Simulation summary

Q: What does DFT (r2SCAN) give for the Zn 2p core level of wurtzite ZnSe in P63mc (reference: zinc, in space group 194)?
A: The binding energy from the valence band top is 1021.25 eV, the binding energy shift is -0.55 eV, the initial state part of the shift is -1.72 eV and the screening part of the shift is 1.17 eV.

Q: What does hybrid DFT (HSE06) give for the O 1s core level of Ba5Y8Mn4O21 in I4/m?
A: The binding energy from the valence band top is 527.84 eV.

Task: estimate the hybrid DFT (HSE06) result for O 1s core electrons in ordered Hf0.5Zr0.5O2 in P-1, #2.
Answer: binding energy from the valence band top 526.60 eV

Q: What does hybrid DFT (HSE06) give for the N 1s core level of Li8N2Se in I41md?
A: The binding energy from the valence band top is 393.51 eV.

Task: estimate the hybrid DFT (HSE06) result for O 1s core electrons in LaY7O12 in I2_12_12_1, #24.
Answer: binding energy from the valence band top 526.08 eV

Task: estimate the hybrid DFT (HSE06) result for the O 1s core level of PbZrO3 in Amm2.
Answer: binding energy from the valence band top 526.66 eV

Q: What does DFT (r2SCAN) give for Th 4f core electrons in Tl3ThBr7 in Cm, #8 (reference: thorium, in space group 225)?
A: The binding energy from the valence band top is 333.56 eV, the binding energy shift is 0.46 eV, the initial state part of the shift is -0.82 eV and the screening part of the shift is 1.28 eV.

Task: estimate the DFT (r2SCAN) result for Tl 4f core electrons in tetragonal TlInTe2 (reference: thallium, in space group 194).
Answer: binding energy from the valence band top 118.02 eV, binding energy shift 0.22 eV, initial state part of the shift -0.65 eV and screening part of the shift 0.87 eV

Q: What does DFT (r2SCAN) give for N 1s core electrons in delafossite-type CuNbN2 (reference: TiN, in space group 225)?
A: The binding energy from the valence band top is 395.82 eV, the binding energy shift is -1.35 eV, the initial state part of the shift is -1.44 eV and the screening part of the shift is 0.09 eV.

Q: What does hybrid DFT (HSE06) give for Be 1s core electrons in BeZnGe2As4 in I-4, #82?
A: The binding energy from the valence band top is 111.74 eV.

Task: estimate the DFT (r2SCAN) result for N 1s core electrons in MgIn2GeN4 in I-42m, #121 (reference: TiN, in space group 225).
Answer: binding energy from the valence band top 395.16 eV, binding energy shift -2.01 eV, initial state part of the shift -2.59 eV and screening part of the shift 0.58 eV

Task: estimate the hybrid DFT (HSE06) result for the S 2p3/2 core level of alpha-AgSbS2 in C2/c.
Answer: binding energy from the valence band top 160.51 eV

Q: What does DFT (r2SCAN) give for Bi 4f core electrons in Bi2MoO6 in Pca2_1, #29 (reference: bismuth, in space group 166)?
A: The binding energy from the valence band top is 157.04 eV, the binding energy shift is 0.04 eV, the initial state part of the shift is -1.19 eV and the screening part of the shift is 1.23 eV.

Q: What does DFT (r2SCAN) give for the Sn 3d core level of Sr2SnMoO6 in P21/c (reference: white tin, in space group 141)?
A: The binding energy from the valence band top is 486.37 eV, the binding energy shift is 1.47 eV, the initial state part of the shift is 0.40 eV and the screening part of the shift is 1.07 eV.

Q: What does DFT (r2SCAN) give for Ba 3d core electrons in Ba3Lu4O9 in R32, #155 (reference: barium, in space group 229)?
A: The binding energy from the valence band top is 778.77 eV, the binding energy shift is -1.73 eV, the initial state part of the shift is -3.49 eV and the screening part of the shift is 1.76 eV.

Q: What does DFT (r2SCAN) give for S 2p core electrons in Cu2CdGeSe2S2 in C2, #5 (reference: 2H-TaS2, in space group 194)?
A: The binding energy from the valence band top is 162.21 eV, the binding energy shift is 1.40 eV, the initial state part of the shift is 1.05 eV and the screening part of the shift is 0.35 eV.